DFT results

formula	system	functional	remark	result
amorphous SiO2 surface carrying 4.1 × 10¹⁴ OH/cm²	band of the umbrella of CH3 bonded to N (mixed with the antisymmetric deformation of CH3 bonded to Si; 2 modes per cell) at the reacting site before the step O-H* + O-SiMe2(NMe2)* → (O)2SiMe2* + HNMe2 (earlier: SiMe2(NMe2)2 binds at O-H and loses NMe2 as HNMe2), 1.5 nm² surface cell	DFT-PBEsol	not checked against measurements; one small patch, and a learned potential made the glass	infrared intensity (per cell, field normal to the surface) 0.2 km/mol
clean Si(100)-p(2×2) with buckled dimers	band of the symmetric Si-C stretch of CH3 bonded to Si (one mode per cell) at the reacting site after the step SiMe3Cl → SiMe3* + Cl*, 1.2 nm² surface cell	DFT-PBEsol	not checked against measurements; the product may have lower forms; rough, from few k-points	infrared intensity (per cell, summed over both in-plane directions) 16 km/mol